Calculated properties

PBE0-D3(BJ) predicts that the gas-phase reaction Si(OMe)4 → Si(OMe)3 + OMe has a length of the Si-O bond to the dissociating ligand before dissociation of 1.625 Å, a total WMBO to the leaving ligand of 0.77, a relaxed force constant of the breaking bond of 496 N/m, a sum of Bader atomic charges over the leaving ligand in the reactant of -0.82 e and a vertical bond dissociation energy, electronic energy only of 515 kJ mol⁻¹.